DFT results

DFT-PBEsol run on potassium hydrogen difluoride (R3̄m, no. 166) finished: lowest optical phonon at the zone centre (negative if imaginary) = 130.4 cm⁻¹, mean electronic relative permittivity = 1.718, long-wavelength refractive index (mean over directions) = 1.310, birefringence (extraordinary less ordinary index) = 0.046 [expt.: KHF2 (I4/mcm): refractive index 1.354 (single crystal, at 589 nm, in the basal plane)]
AM05 run on GaSc₄C₂Sb (P6̄m2, no. 187) (remark: doubtful: the average over energy may be far from the value at the Fermi level itself, and can even change the other way) finished: density of states within about 0.2 eV of the Fermi level = 0.402 states/eV per atom
DFT-r2SCAN run on CsC₄N₃ (P1̄, no. 2) finished: highest zone-centre vibration of the computed cell = 2283 cm⁻¹
optB88-vdW run on GeHf2Te3 (P-3m1) finished: lowest optical phonon at the zone centre (negative if imaginary) = -26.00 cm⁻¹
PET-OMAD-S (machine-learned potential) run on vanadium phosphide (I4₁md, no. 109) finished: lowest optical phonon at the zone centre (negative if imaginary) = 233.9 cm⁻¹
HSE06+D3(BJ) run on SbSe (P3̄m1, no. 164) finished: volume = 26 Å³ per atom
DFT-PBEsol run on SnZr₃ (P6₃/mmc, no. 194) finished: lowest optical phonon at the zone centre (negative if imaginary) = 47.42 cm⁻¹
DFT-HSE06 run on AlAu (P6/mmm, no. 191) finished: volume = 19 Å³ per atom
HSE12s run on InHf₂N (R3̄m, no. 166) finished: volume = 17 Å³ per atom
DFT-PBEsol run on Rb2K2BeP2 (R-3m) finished: mean electron effective mass = 0.29 electron masses
MACE-MPA-0 (machine-learned potential) run on Zr3CuZn2 (P4/mmm) finished: shear modulus (Hill average) = 39.71 GPa, Young's modulus (Hill average) = 105.5 GPa, elastic constant C11 = 127.0 GPa, elastic constant C12 = 90.99 GPa, elastic constant C13 = 90.80 GPa, elastic constant C33 = 125.2 GPa
DFT-PBEsol run on ordered Cd₀.₂Hg₀.₄Zn₀.₄Se (I4̄m2, no. 119), -1% (001) biaxial strain (remark: without LO-TO splitting) finished: highest zone-center phonon frequency = 215 cm⁻¹
DFT-r2SCAN run on TaRhNi4 (F-43m), -1.5% biaxial strain in the (001) plane finished: volume = 12 Å³ per atom
MACE-MPA-0 (machine-learned potential) run on Ni₅As (Cmmm, no. 65) finished: bulk modulus = 199 GPa
PET-OMAD-S (machine-learned potential) run on CdCu₂SiSTe₂Se (Cm, no. 8) finished: lowest optical phonon at the zone centre (negative if imaginary) = 40.86 cm⁻¹
DFT-PBEsol run on Ga₂PbS₂Se₂ (Cccm, no. 66) (remark: without LO-TO splitting) finished: highest zone-center phonon frequency = 368 cm⁻¹